DFT results

interstitial H in loosely packed, low-density amorphous InGaZnO4 (4.75 g/cm³) (structure 6, 168 atoms per cell) was studied in HISS + transition-state theory with r2SCAN prefactors (remark: a learned potential made the glass; the activation energy is too high, to judge by measurements), where its base-10 logarithm of the defect diffusivity in cm²/s at 100 °C in the +1 charge state equals -23.0, its base-10 logarithm of the defect diffusivity in cm²/s at 200 °C in the +1 charge state equals -18.5, its base-10 logarithm of the defect diffusivity in cm²/s at 300 °C in the +1 charge state equals -15.5 and its base-10 logarithm of the defect diffusivity in cm²/s at 400 °C in the +1 charge state equals -13.5.